Calculated properties

1. H2O adsorbed on O-precovered (17.7 nm⁻²) Si-terminated Mo3Si(110), in-plane cell area 1.35 nm²: rev-vdW-DF2 (remark: this method missed its lab check on clean surfaces; the surface itself rearranges; the layer rearranges into a lower form than its reference; the layer has a lower arrangement that the search missed; may include a further rebuilding of the surface) adsorption energy (negative if bound) -1.80 eV
2. bare ZrN(100), ordered monolayer of the phosphonic acid C6H7O3P (R-PO(OH)2 → RPO3H* + ½ H2, R = phenyl), 4.77 molecules per nm², 2 per cell: BEEF-vdW on rev-vdW-DF2 geometries (remark: this kind of calculation missed its lab check; such changes were mostly too negative) change in work function on coating 0.09 eV
3. Si2N2O (space group Cmc21, #36), complex of boron incorporated on the silicon sublattice and nitrogen on the oxygen site, charge -1, spin 1/2, about C1 symmetry, nucleus: Si with 1 O at 1.63 Å and 3 N at 1.70 to 1.75 Å, 3.93 Å from the atom with the most spin: DD-PBE0 on HSE06 geometries net spin on the atom (in its Voronoi cell) 0.005 electrons
4. hafnon (HfSiO4), lanthanum incorporated on the hafnium sublattice, charge +1, spin 1, about C1 symmetry, nucleus: O with 1 Si at 1.65 Å and 2 Hf at 2.16 to 2.29 Å, 2.26 Å from the atom with the most spin: DFT-HSE06 (remark: the defect's images may have set the spin's place) net p spin on the atom (in its PAW sphere) 0.270 electrons